formula  symmetry  case  functional  result
Hf2Zr2Al3  P6/mmm  -1% biaxial strain in the (0001) plane  MACE-MPA-0 (machine-learned potential)  strain energy per atom 2.598 meV atom⁻¹; ⟨σ_∥⟩ (tension positive) -2.156 GPa
Ag2Mo2O7  P-1  +2% biaxial strain in the (100) plane, other dimensions held  PET-MAD-S 1.6 (machine-learned potential)  strain energy per atom 4.177 meV atom⁻¹; ⟨σ_∥⟩ (tension positive) 2.336 GPa
cubic In2MnZnF6  Fm-3m  -1% uniaxial strain along [110]  MACE-MPA-0 (machine-learned potential)  strain energy per atom 0.357 meV atom⁻¹; uniaxial stress (tension positive) -0.735 GPa
Nb6C5N  P-31m  -1.5% biaxial strain in the (0001) plane, other dimensions held  PET-OMAD-S (machine-learned potential)  strain energy per atom 10.83 meV atom⁻¹; ⟨σ_∥⟩ (tension positive) -11.06 GPa
Hg4SSeTe2  I-4  +2.4% biaxial strain in the (100) plane  MACE-MPA-0 (machine-learned potential)  strain energy per atom 4.094 meV atom⁻¹; ⟨σ_∥⟩ (tension positive) 0.827 GPa
B20 CoGe  P213  +0.75% biaxial strain in the (111) plane  DFT (PBEsol)  strain energy per atom 1.308 meV atom⁻¹; ⟨σ_∥⟩ (tension positive) 2.510 GPa
Ag6Si2O7  P2/c  -1.5% uniaxial strain along [010]  PET-MAD-S 1.6 (machine-learned potential)  strain energy per atom 0.476 meV atom⁻¹; uniaxial stress (tension positive) -0.817 GPa
tetragonal RuO2  P42/mnm  +6.75% shear strain between [100] and [001]  GFN1-xTB (tight binding)  strain energy per atom 11.00 meV atom⁻¹; τ 4.885 GPa